PBEsol ΔSCF on HSE06 geometries predicts that an N atom (bonded to 4 Ga at 1.91 to 1.99 Å; 2.3 Å from the defect's centre; 3.6 Å into the GaN from the interface at the N face (000-1) of GaN) at interstitial H (charge -1; 2.3 Å into the GaN from the interface at the N face (000-1) of GaN) in a stack of pseudomorphic Al0.25Ga0.75N on GaN(0001) (remark: atoms' shifts narrowly missed their lab check; one small model of the interface; the alloy is an ordered stand-in) has a core-level N 1s binding-energy shift (relative to the same atom without the defect) of -0.55 eV, an initial-state part of the N 1s shift (relative to the same atom without the defect) of -0.50 eV and a final-state (screening) part of the N 1s shift (relative to the same atom without the defect) of -0.05 eV.
PBEsol on rescaled r²SCAN geometries gives Cl_{i} in TiAlN2 (I4_1/amd) (host N forced off its site and replaced there by Cl, exposed to 1 bar Cl2 gas, compound formation suppressed) (remark: not checked against measurements; the small cell strains the interstitial, raising its energy) a log10 of the solubility in Cl atoms per host atom (100 °C) of -100.3, a log10 of the solubility in Cl atoms per host atom (400 °C) of -57.6 and a log10 of the solubility in Cl atoms per host atom (800 °C) of -37.8.
r2SCAN gives an O atom (bonded to 1 Ga and 2 Zn; 3.18 Å from the defect) at interstitial H (charge -1; as a hydroxyl; nearest metals Zn at 2.4 Å, Zn at 2.4 Å, Zn at 2.6 Å, Zn at 2.7 Å and Zn at 3.2 Å) in non-crystalline Ga-Zn oxide of metal composition Ga:Zn = 1:1 (remark: such values missed their lab check; a learned potential made the glass; metals trap two of the electrons; includes a lasting rearrangement of the glass) a quadrupole coupling C_Q of ¹⁷O of 4.95 MHz and a field-gradient asymmetry η of 0.60.
rev-vdW-DF2 gives an ordered monolayer of the carboxylic acid C13H10O2 (R-COOH → RCOO* + ½ H2, R = biphenyl-4-yl) on pristine Al(111) (grafting density 3.63 molecules/nm², 1 per simulation cell) (remark: this kind of calculation missed its lab check; such changes were mostly too negative; a thicker slab binds a little more weakly) a change in work function on coating of -1.25 eV.
PBEsol gives the band of the C-C stretch of CH2 bonded to C and Si (mixed with the C-C stretch of CH3 bonded to C; rock of CH3 bonded to C; one mode per cell) at the reacting site after the step O-H* + Si(nPr)Cl3 → O-Si(nPr)Cl2* + HCl on OH-terminated α-cristobalite SiO2(101) with 4.9 single Si-OH groups per nm² (cell area 1.6 nm²) (remark: such values missed their lab check in r2SCAN+rVV10; the product may have lower forms) a harmonic wavenumber of 890 cm-1.
DD-PBE0 on HSE06 geometries predicts that P_{C}–P_{Si} in 4H-carborundum (4H polytype, charge +1, spin 1/2, on the hexagonal site of C and the quasi-cubic site of Si, about Cs symmetry, nucleus: P with 3 Si at 2.15 to 2.17 Å and 1 P at 2.20 Å, part of the defect, 2.2 Å from the atom with the most spin) (remark: this charge is never the stable one) has a net spin on the atom (in its Voronoi cell) of 0.082 electrons.
r²SCAN+rVV10 predicts that polar orthorhombic HfO2 with Sn substituting for 6.25% of the cations (film orientation (111), biaxial strain 0%, one Hf30Sn2O64 SQS, switching path: uniform, via Pbcm, oxygen through the cation planes) has a volume per cation site (at the transition state) of 32.51 Å³ and a calculated band gap (at the transition state) of 4.45 eV.
r²SCAN+rVV10 predicts that the reaction Hf(NMe3)* + NMe3(g) → Hf(NMe3)2* at a top Hf atom (originally bonded to 6 F; already out on the surface, 6.3 Å from its lattice site) on fluorinated monoclinic HfO2(-111), with 18.3 F per nm² (in a rebuilt form of the surface, 1.31 nm² cell) (remark: not checked against measurements; includes a rearrangement of the surface; the surface has many rebuilt forms, and lower ones may exist; the surface is metastable, as it has a lower form) has a reaction energy of the ligand's uptake of -1.40 eV.
PBEsol on r²SCAN geometries gives Be_{i} in nickel disilicide (Fm-3m) (remark: not checked against measurements) a solution energy (against bulk Be) of 2.43 eV.
LAK on r²SCAN geometries gives a Ga atom (bonded to 4 O; to 5 O without the defect; 3.23 Å from the defect) at interstitial H (charge +1; as a hydroxyl; nearest metals Ga at 2.5 Å, Zn at 2.6 Å, Ga at 2.7 Å, In at 2.7 Å and In at 2.8 Å) in a-InGaZnO (In:Ga:Zn = 1:1:2) (remark: such values missed their lab check; a learned potential made the glass; includes a lasting rearrangement of the glass) a quadrupole coupling C_Q of ⁷¹Ga of -21.0 MHz.
harmonic transition-state theory on rev-vdW-DF2 gives the reaction Ru(cymene)(tmm)* → Ru(cyclo[C(C(CH3)2)CHCHC(CH3)CHCH])(tmm)* + H* on Ru(0001) precovered with 10.1 H per nm² (1.59 nm² cell, cymene: p-cymene, tmm: trimethylenemethane) (remark: this method missed its lab check on clean surfaces' barriers; the search may have missed a lower arrangement of the layer; may be too fast, as any rise to the separated fragments isn't counted) a log10 of the forward rate constant in s⁻¹ (200 °C) of 11.8, a log10 of the forward rate constant in s⁻¹ (300 °C) of 12.0 and a log10 of the forward rate constant in s⁻¹ (400 °C) of 12.1.
ωB97M-V/C-PCM//B3LYP-D4 gives the aqueous oxidation of the Si-Si bond of SiH3-SiH3 (a cluster model of silicon) by H2O2 with H3O⁺ (3 additional explicit water molecules, 1 M preassociated etchant, single-step oxidation) (remark: this method missed its lab check; another saddle is lower in this method) a log10 of the Eyring rate per bond in s⁻¹ (25 °C, 1 mol/L of preassociated etchant) of -11.7.